{"formula": "monoclinic Pd6AuAs", "sg": "No. 12", "xc": "r2SCAN meta-GGA", "formation energy [eV/atom]": -0.18}
{"formula": "rhombohedral VMn4Co10Ga5", "sg": "No. 166", "xc": "r2SCAN meta-GGA", "formation energy [eV/atom]": -0.25}
{"formula": "tetragonal CaCo2Ga2", "sg": "No. 129", "xc": "r2SCAN meta-GGA", "formation energy [eV/atom]": -0.15}
{"formula": "Sr2CaSn6", "sg": "C2/m", "xc": "r2SCAN meta-GGA", "formation energy [eV/atom]": -0.46}